## HfNb2VO8 in P2/m
GGA-PBEsol results
average DOS within approximately ±0.4 eV of the Fermi level: 0.371 states/eV per atom
spin polarization around the Fermi energy: 57.89 %
largest single-site spin moment (m_max): 1.874 μB

## ZrNbN2 in P-6m2
DFT-LDA results
average DOS within approximately ±0.4 eV of the Fermi level: 0.380 states/eV per atom

## Ti2NbVSi8 in Pmm2, Ge substituting for Si (site 1 of 8), 6.25% Ge
DFT-LDA results
average DOS within approximately ±0.4 eV of the Fermi level: 0.453 states/eV per atom

## Si2CGe in R3m
r²SCAN results
remark: doubtful
average DOS within approximately ±0.4 eV of the Fermi level: 0.238 states/eV per atom